Calculated properties

FrAuSe (space group Cmcm), (100) surface, 10.9 Å film by r²SCAN => ionization potential 4.1 eV
In2SeTe (space group Cm), 2D form, 1-layer-thick film by r2SCAN+D3(BJ) (remark: doubtful) => ionization potential 5.5 eV
orthorhombic beryllium silicon nitride, (010) surface, film thickness 11.5 Å by rSCAN => ionization potential 6.7 eV
CsSnFBr2 (space group P21/m), (010) surface, 13.1 Å film by r²SCAN (remark: doubtful: the cells may differ in a second way, such as a distortion that only some of them made, so their differences needn't come from the stated change) => ionization potential 5.6 eV
HgKS (space group C2/m), (001) surface, film thickness 21.3 Å by r²SCAN => ionization potential 3.2 eV
CrCs2F6Na (space group Fm-3m), (110) surface, film thickness 12.2 Å by PBEsol => ionization potential 4.2 eV
Al2In2NP3 (space group P3m1), (11-20) surface, film thickness 5.8 Å by HSE06 => ionization potential 5.9 eV
In2N3Sc (space group P3m1), (11-20) surface, film thickness 3.5 Å by r²SCAN => ionization potential 4.6 eV
Cu2HfSe5Sr2 (space group C2/m), (010) surface, film thickness 4.0 Å by PBEsol => ionization potential 5.1 eV
lithium hexafluorostannate (space group P4_2/mnm), (001) surface, film thickness 18.4 Å by r²SCAN => ionization potential 9.1 eV
Ca3FeN3 (space group Cmcm), (001) surface, film thickness 12.4 Å by MS1 => ionization potential 3.0 eV
PbSnSSe (space group P21/m), (010) surface, 4.2 Å film by TM => ionization potential 4.8 eV
K2PtCl6-type rubidium hafnium chloride, (111) surface, film thickness 11.7 Å by r²SCAN => ionization potential 7.2 eV
I2S2Ti, vanadium substituting for Ti in a sheet, substituted fraction x = 1/8 by r²SCAN => ionization potential 6.1 eV
AsMgPSi (space group Cc), (010) surface, film thickness 4.1 Å by PBEsol => ionization potential 5.5 eV
AlAs3In4Sb2 (space group Cm), (010) surface, film thickness 8.7 Å by vdW-DF2 => ionization potential 5.1 eV
HfSnSe4 (space group P21/m), sheet, 1 layer by r2SCAN+D3(BJ) => ionization potential 6.1 eV
BaBeHP (space group P3m1), (11-20) surface, film thickness 13.9 Å by rVV10+SOC => ionization potential 3.8 eV
AuLiS2 (space group C2/m), (100) surface, film thickness 16.8 Å by AM05 => ionization potential 5.7 eV
PRbZn (space group P-6m2), (11-20) surface, film thickness 8.1 Å by LDA => ionization potential 3.4 eV
BaTiF6 (space group R-3m), (11-20) surface, 7.4 Å film by HISS+SOC => ionization potential 11.8 eV
MnO5Se2 (space group C2/c), (001) surface, film thickness 5.1 Å by LDA => ionization potential 5.0 eV
mercuric iodide, 2D form by r2SCAN+rVV10 => ionization potential 6.7 eV
LuCuO3 (space group Pnma), (100) surface, 6.1 Å film by r2SCAN+D3(BJ)-ATM => ionization potential 6.3 eV